Calculated properties

the reaction Ni(acac)* + H* → Ni* + Hacac* on Al-terminated Ni2Al3(10-11), Hacac: acetylacetone (enol), acac: acetylacetonate
functional: r²SCAN+rVV10//rev-vdW-DF2
remark: this method puts whole depositions too far uphill
reaction energy (each species adsorbed separately): 0.93 eV

elementary step AlH(CH₃)₂* → AlH(CH₃)* + CH₃* over Al/Ni-terminated NiAl(110) at an iPr-dad precoverage of 1.2 per nm², 1.64 nm² cell, iPr-dad: 1,4-diisopropyl-1,4-diazabutadiene
functional: r²SCAN+rVV10//rev-vdW-DF2
remark: this method puts whole depositions too far uphill
reaction energy (each species adsorbed separately): 0.21 eV